DFT results

According to DFT (LDA), ScBi3Se4Cl4 (space group Cm) has a hole conductivity effective mass (directional harmonic mean) of 1.395 m0.
According to r2SCAN+rVV10, B4N2PAs (space group Pmm2) (remark: doubtful: the gap is so narrow that the bands may be inverted) has a hole conductivity effective mass (directional harmonic mean) of 0.263 m0.